{"formula": "unfunctionalized RuAl(110)", "case": "ordered monolayer of the carboxylic acid C12H25NO2 (R-COOH → RCOO* + ½ H2, R = 11-aminoundecyl), surface density 3.19 molecules per nm², 2 in each cell", "xc": "BEEF-vdW on rev-vdW-DF2 geometries", "remark": "this kind of calculation missed its lab check; r2SCAN+rVV10's magnetism here may be an artefact; such changes were mostly too negative", "work-function modification Δϕ due to the coating [eV]": -1.71}
{"formula": "unfunctionalized AlN(10-10)", "case": "ordered monolayer of the phosphonic acid C7H9O3P (R-PO(OH)2 → RPO3H* + H*, R = benzyl, H* on a surface anion), surface density 3.24 molecules per nm², 1 in each cell", "xc": "r2SCAN+rVV10 on rev-vdW-DF2 geometries", "remark": "this kind of calculation missed its lab check; such changes were mostly too negative; protons moved, so the layer isn't quite the equation's product", "work function shift relative to the uncoated surface, from the vacuum potential step in the absence of band bending [eV]": 1.06}
{"formula": "bare Ta(110) substrate", "case": "ordered monolayer of the sulfonic acid C10H5F17O3S (R-SO3H → RSO3* + ½ H2, R = 1H,1H,2H,2H-perfluorodecyl), surface density 3.72 molecules per nm², 2 in each cell", "xc": "r2SCAN+rVV10 on rev-vdW-DF2 geometries", "remark": "this kind of calculation missed its lab check; such changes were mostly too negative", "work-function modification Δϕ due to the coating [eV]": -1.46}
{"formula": "clean monoclinic WO3(001)", "case": "ordered monolayer of the phosphonic acid C11H23O3P (R-PO(OH)2 → RPO3H* + H*, R = undec-10-enyl, H* on a surface anion), surface density 1.84 molecules per nm², 1 in each cell", "xc": "r2SCAN+rVV10 on rev-vdW-DF2 geometries", "remark": "this kind of calculation missed its lab check; such changes were mostly too negative; protons moved, so the layer isn't quite the equation's product", "work function shift relative to the uncoated surface, from the vacuum potential step in the absence of band bending [eV]": -1.01}
{"formula": "bare Cu(100)", "case": "ordered monolayer of the carboxylic acid C13H10O2 (R-COOH → RCOO* + ½ H2, R = biphenyl-4-yl), 4.51 molecules per nm², 2 per cell", "xc": "optB88-vdW on rev-vdW-DF2 geometries", "remark": "this kind of calculation missed its lab check; such changes were mostly too negative; noisy by about 0.05 eV", "work-function modification Δϕ due to the coating [eV]": -1.38}
{"formula": "bare SnO2(110) in the rutile structure", "case": "ordered monolayer of the thiol C11H24OS (R-SH → RS* + H*, R = 11-hydroxyundecyl, H* on a surface anion), surface density 2.33 molecules per nm², 1 in each cell", "xc": "r2SCAN+rVV10 on rev-vdW-DF2 geometries", "remark": "this kind of calculation missed its lab check; sensitive to the slab's thickness; such changes were mostly too negative", "work function shift relative to the uncoated surface, from the vacuum potential step in the absence of band bending [eV]": -0.28}
{"formula": "bare Ag(111) substrate", "case": "ordered monolayer of C6H6O (R-OH → RO* + ½ H2, R = phenyl), surface density 4.63 molecules per nm², 2 in each cell", "xc": "rev-vdW-DF2", "remark": "this kind of calculation missed its lab check; such changes were mostly too negative", "work-function modification Δϕ due to the coating [eV]": -0.16}
{"formula": "bare Ni(111) substrate", "case": "ordered monolayer of the carboxylic acid C12H24O2 (R-COOH → RCOO* + ½ H2, R = undecyl), surface density 5.5 molecules per nm², 2 in each cell", "xc": "BEEF-vdW on rev-vdW-DF2 geometries", "remark": "this kind of calculation missed its lab check; such changes were mostly too negative", "work-function modification Δϕ due to the coating [eV]": -1.30}
{"formula": "bare TiC(100)", "case": "ordered monolayer of the thiol C8H18S (R-SH → RS* + ½ H2, R = octyl), 3.57 molecules per nm², 1 per cell", "xc": "rev-vdW-DF2", "remark": "this kind of calculation missed its lab check; such changes were mostly too negative", "work-function modification Δϕ due to the coating [eV]": -1.80}
{"formula": "bare Au(111)", "case": "ordered monolayer of the carboxylic acid C13H23F3O2 (R-COOH → RCOO* + ½ H2, R = 12,12,12-trifluorododecyl), 3.43 molecules per nm², 1 per cell", "xc": "optB88-vdW on rev-vdW-DF2 geometries", "remark": "this kind of calculation missed its lab check; such changes were mostly too negative; noisy by about 0.05 eV; without the herringbone reconstruction", "work-function modification Δϕ due to the coating [eV]": 0.07}
{"formula": "bare WC(0001), ending in W", "case": "ordered monolayer of the carboxylic acid C5H10O2 (R-COOH → RCOO* + ½ H2, R = butyl), 5.47 molecules per nm², 2 per cell", "xc": "optB88-vdW on rev-vdW-DF2 geometries", "remark": "this kind of calculation missed its lab check; such changes were mostly too negative; noisy by about 0.05 eV; a carboxylate has bent over, and binds through its carbon too", "work-function modification Δϕ due to the coating [eV]": -1.18}
{"formula": "clean monoclinic HfO2(-111)", "case": "ordered monolayer of the phosphonic acid C7H9O3P (R-PO(OH)2 → RPO3H* + H*, R = benzyl, H* on a surface anion), surface density 4.58 molecules per nm², 2 in each cell", "xc": "optB88-vdW on rev-vdW-DF2 geometries", "remark": "this kind of calculation missed its lab check; such changes were mostly too negative; a proton has passed between the heads, so the equation gives their average form", "work function shift relative to the uncoated surface, from the vacuum potential step in the absence of band bending [eV]": -1.19}
{"formula": "bare Al(111) substrate", "case": "ordered monolayer of the amine C10H6F17N (R-NH2 → RNH2*, R = 1H,1H,2H,2H-perfluorodecyl), surface density 3.63 molecules per nm², 1 in each cell", "xc": "rev-vdW-DF2", "remark": "this kind of calculation missed its lab check; such changes were mostly too negative; a thicker slab binds a little more weakly", "work-function modification Δϕ due to the coating [eV]": -1.26}
{"formula": "clean β-Mo2N(001)", "case": "ordered monolayer of the phosphonic acid C6H7O3P (R-PO(OH)2 → RPO3H* + ½ H2, R = phenyl), surface density 3.69 molecules per nm², 2 in each cell", "xc": "r2SCAN+rVV10 on rev-vdW-DF2 geometries", "remark": "this kind of calculation missed its lab check; r2SCAN+rVV10's magnetism here may be an artefact; such changes were mostly too negative; protons moved, so the layer isn't quite the equation's product", "work-function modification Δϕ due to the coating [eV]": -1.17}
{"formula": "bare Pd(111) substrate", "case": "ordered monolayer of the thiol C8H18S (R-SH → RS* + ½ H2, R = octyl), surface density 5.09 molecules per nm², 1 in each cell", "xc": "rev-vdW-DF2", "remark": "this kind of calculation missed its lab check; r2SCAN+rVV10's magnetism here may be an artefact; such changes were mostly too negative", "work-function modification Δϕ due to the coating [eV]": -1.98}
{"formula": "bare Ir(111) substrate", "case": "ordered monolayer of the phosphonic acid C6H6F9O3P (R-PO(OH)2 → RPO3H* + ½ H2, R = 1H,1H,2H,2H-perfluorohexyl), surface density 2.62 molecules per nm², 1 in each cell", "xc": "BEEF-vdW on rev-vdW-DF2 geometries", "remark": "this kind of calculation missed its lab check; such changes were mostly too negative", "work-function modification Δϕ due to the coating [eV]": 0.20}